Calculated properties

r2SCAN+D3(BJ) predicts that In2AlAsSb2 in P3m1 (at p = 6 GPa) has a theoretical smallest valence-to-conduction band gap at the same k-point of 0.174 eV.
PBE+D3(BJ) gives In2Ga2SSe3 in P3m1 (under biaxial strain of -2% in the (0001) plane) a theoretical smallest valence-to-conduction band gap at the same k-point of 0.952 eV.